Computed values

LAK predicts that Nb4NiSi in P4/mcc (r2SCAN structure) has a ρ₀λ product along a (constant mean free path approximation) of 23.3 ×10⁻¹⁶ Ω m², a ρ₀λ product along c (constant mean free path approximation) of 11.2 ×10⁻¹⁶ Ω m² and a ρ×λ figure of merit (constant mean free path, from the isotropic average of the conductivity tensor) of 17.1 ×10⁻¹⁶ Ω m².
r2SCAN+rVV10 gives polar orthorhombic (Pca21) ZrO2 with Si on 6.25% of the cation sites (in-plane cell vectors of the polar phase's (111) plane scaled by -2% biaxial strain, own orientation of lowest energy, one special quasi-random Zr30Si2O64 cell) (remark: the best-oriented polar phase is strongly distorted) an average AIM (Bader) charge of Si of 3.31 e, an average AIM (Bader) charge of Zr of 2.69 e and an average AIM (Bader) charge of O of -1.36 e.
HSE gives Si_i (intralayer) in free-standing monolayer 2H-MoTe2 (remark: not checked against measurements) a binding energy of the free neutral atom to the sheet (positive if bound) of 3.64 eV.
scalar-relativistic Hartree-Fock gives a pair of neutral B and La atoms in vacuum (lowest electronic state found, relative to the separated-atom limit) (remark: not checked against measurements) a potential energy of interaction with the atoms 0.45 Å apart of 816.1 eV, a potential energy of interaction with the atoms 0.5 Å apart of 610.9 eV, a potential energy of interaction with the atoms 0.6 Å apart of 354.3 eV, a potential energy of interaction with the atoms 0.7 Å apart of 218.1 eV, a potential energy of interaction with the atoms 0.8 Å apart of 140.7 eV and a potential energy of interaction with the atoms 0.9 Å apart of 92.66 eV.
RPBE gives Mo (bcc) sigma-5 (310)[001] symmetric tilt boundary containing Hf (one solute per 0.78 nm² of boundary area) (remark: the same calculation in r2SCAN missed its lab check) an E_seg at the most favorable segregation site, relative to a substitutional site in bulk Mo (negative if bound) of -0.31 eV.
r2SCAN+rVV10 predicts that the reaction SiH3CH3(g) + H* → SiH2CH3* + H2(g) (exchange with a surface group; the two bonds swap partners) at a surface Ge atom next to Si on H-terminated Si(001)-(2×1) (2.36 nm² supercell) (remark: its k-points omit Γ, so the gap may be too wide) has an E_LUMO − E_vac of the slab after reaction, with any gaseous byproduct removed of -3.29 eV.
scalar-relativistic r2SCAN gives a pair of neutral V and Te atoms in vacuum (minimum-energy electronic state among those found) an energy of the next electron configuration found above the lowest at 2 Å separation of 0.49 eV and an energy of the next electron configuration found above the lowest at 2.2 Å separation of 0.40 eV.
r²SCAN gives a Zn atom (bonded to 5 O; 3.09 Å from the defect) at interstitial H (charge -1; as a hydroxyl; nearest metals Ga at 2.6 Å, Ga at 2.6 Å, Zn at 3.1 Å, Zn at 3.1 Å and Zn at 3.2 Å) in InGaZnO4 (amorphous, quench rate = 3 K/ps) (remark: such values missed their lab check; a learned potential made the glass; metals trap two of the electrons, and in HSE06 such forms are almost never as stable as charge +1; includes a lasting rearrangement of the glass) a C_Q (e²qQ/h) of ⁶⁷Zn of 28.3 MHz and a quadrupolar asymmetry parameter η_Q of 0.33.
ωB97M-V//r2SCAN+rVV10 gives the reaction Br* + H* → HBr(g) (recombinative desorption) at two neighbouring atoms of a step's edge (Si-Br and Si-H) on 4H-polytype SiC, (000-1) surface with bilayer steps, remaining dangling bonds terminated by H (2.62 nm² surface cell) (remark: r2SCAN+rVV10 missed its lab check on barriers; a spin crossing wasn't calculated; a structure isn't fully relaxed; its electronic state is in doubt; the saddle may be that of another motion) an energetic span δE, max(E_j − E_i) with state j after state i, desorption included of 4.60 eV.
r2SCAN+rVV10 gives In-substitutional As in freestanding ML InSe (remark: not checked against measurements) a neutral formation energy referenced to solid As and solid In of 2.35 eV.
r2SCAN with HSE06 band edges gives Na in an interstitial position in o-hafnium dioxide in Pca2_1 (each chemical potential set to the energy per atom of the pure element) (remark: a lower state may be missing; not checked against measurements) a formation energy with the Fermi level at midgap of 2.42 eV and a preferred defect charge q with the electron chemical potential at mid-gap of 1 e.
HSE06 ΔSCF on r2SCAN+rVV10 geometries gives an N atom (in C6H17N2OZr; bonded to 2 C and Zr) of the adsorbed product of the step O-Zr(NEtMe)3* + H2O → O-Zr(NEtMe)2(OH)* + HNEtMe (earlier: Zr(NEtMe)4 binds at O-H and loses NEtMe as HNEtMe) on hydroxylated monoclinic ZrO2(-111), with 4.5 bridging OH per nm² (coverage 0.75 per nm²) (remark: its lab check passed, but had no case like this; the product may have lower forms) a N 1s core-electron binding energy (CEBE) from the adsorbate-free substrate's vacuum level on a scale anchored to one measured line of 402.39 eV.
LAK on r2SCAN geometries gives an In atom (bonded to 6 O; 3.62 Å from the defect) at interstitial H (charge -1; as H on metal; nearest metals Zn at 1.7 Å, In at 1.9 Å, Zn at 2.5 Å, Zn at 3.2 Å and In at 3.3 Å) in In-Zn-O in the amorphous phase (In:Zn at. ratio 1:1) (remark: such values missed their lab check, which had only other elements; a learned potential made the glass; usually not the lowest form at this charge) a ¹¹⁵In quadrupole coupling C_Q (eQV_zz/h) of 24 MHz.
rev-vdW-DF2 predicts that the cyclic adsorbate cyclo[C(C)CHCHCHCH] on a Rh(111) slab has a shortest interfacial C–Rh bond, adsorbate C to surface Rh of 1.96 Å and a largest C-C bond length inside the adsorbate of 1.49 Å.
r2SCAN+rVV10 gives Ga-doped layered hexagonal Zn0.67Mg0.33O with charge-compensating cation vacancies (Ga on 12.5%, vacancies on 6.25% of cation sites), layers held flat (fully relaxed, single Zn23Mg16Ga6O48 SQS) (remark: not checked against measurements) an energy above the wurtzite phase of 1.4 meV per formula unit.
r2SCAN-D4//ωB97X-D3(BJ) predicts that the gas-phase dissociative ionization e⁻ + WSF2 → WSF + F⁺ + 2 e⁻ (remark: not checked against measurements) has a thermodynamic threshold (T = 0 K) of 23.64 eV.